Simulation summary

Crystal  Space group  Method  Result
monoclinic KNaSb2S4  C2  r²SCAN+rVV10  shear modulus μ 11 GPa; Young's modulus 29 GPa
rhombohedral Ba3BeO4 (barium beryllium oxide)  R-3c  SCAN  ΔEf -2.89 eV per atom